Calculated properties

| Crystal | Space group | Functional | Calculated band-gap energy [eV] |
|---|---|---|---|
| HgMg3Se4 | Amm2 | DD-RSH-CAM | 2.61 |